{"formula": "TaCo4Al5", "sg": "P4/mmm", "xc": "r2SCAN-L", "remark": "doubtful: it includes the strain energy of another functional's geometry", "ΔHf [eV per atom]": -0.53}
{"formula": "SrMg2O3 (010) surface", "sg": "Immm", "case": "6.2 Å thin film", "xc": "hybrid DFT (HSE06)", "theoretical bandgap energy [eV]": 3.34}
{"formula": "Ta10Ge7", "sg": "P-31m", "xc": "r2SCAN+rVV10+SOC", "average DOS within approximately ±0.4 eV of the Fermi level [states/eV per atom]": 0.428}
{"formula": "La4ZnAl2", "sg": "R-3m", "case": "(10-11) surface, 4.5 Å film", "xc": "HISS", "electron work function [eV]": 2.47}
{"formula": "RbSbF3Br", "sg": "P-1", "case": "(010) surface, 20.4 Å film", "xc": "DFT (PBEsol)", "electron affinity χ [eV]": 2.23}
{"formula": "Fe4ZnGa", "sg": "C2/m", "case": "(100) surface, 7.0 Å film", "xc": "hybrid DFT (HSE06)", "theoretical bandgap energy [eV]": 0.00}
{"formula": "V3Mn (110) surface", "sg": "Fm-3m", "case": "8.2 Å thin film", "xc": "DFT (LDA)", "average DOS within approximately ±0.2 eV of the Fermi level [states/eV per atom]": 1.151}
{"formula": "Ba2LaRuO6", "sg": "R-3", "case": "Sn_Ru defect, 1 of 4 replaced", "xc": "DFT (r2SCAN)", "remark": "not the ground state", "net spin magnetic moment per cell [μB]": 8, "largest local magnetic moment (spin contribution) [μB]": 1.621}
{"formula": "Ir4Al (110) surface", "sg": "I4/m", "case": "8.5 Å thin film", "xc": "DFT (r2SCAN)", "mean nearest-neighbor separation [Å]": 2.519, "distance between the top and bottom atomic planes of the slab [Å]": 7.148, "shortest interatomic distance d_min [Å]": 2.495}
{"formula": "BaSr5N3H3", "sg": "P31m", "xc": "DFT (PBEsol)", "εs": 16.6}
{"formula": "CuNiO2 (100) surface", "sg": "C2/m", "case": "12.1 Å thin film", "xc": "DFT (LDA)", "net magnetic moment μ [μ_B/atom]": 0.26}
{"formula": "TiHg (110) surface", "sg": "P4/mmm", "case": "12.7 Å thin film", "xc": "DFT (r2SCAN)", "electron work function [eV]": 4.05}
{"formula": "Nb2VO6", "sg": "P42/mnm", "case": "Ta substituting for V, 1 in 4", "xc": "hybrid DFT (HSE06)", "remark": "not the ground state", "average DOS within approximately ±0.4 eV of the Fermi level [states/eV per atom]": 0.027, "spin polarization around the Fermi energy [%]": 15.61, "net spin magnetic moment per cell [μB]": 8, "largest local magnetic moment (spin contribution) [μB]": 1.996}
{"formula": "ZrSn2Se6", "sg": "R-3", "case": "sheet, 3 layers", "xc": "r2SCAN+D3(BJ)", "theoretical bandgap energy [eV]": 0.58}
{"formula": "LaRu2GeSi (100) surface", "sg": "I4mm", "case": "4.2 Å thin film", "xc": "r2SCAN+SOC", "remark": "doubtful: it includes the strain energy of another functional's geometry", "specific surface energy [J m⁻²]": 1.96}
{"formula": "magnesium sesquicarbide", "sg": "C2/m", "case": "B_C defect (5-fold site), 1 of 36 replaced", "xc": "DFT (r2SCAN)", "energy of substitution [eV]": 1.47}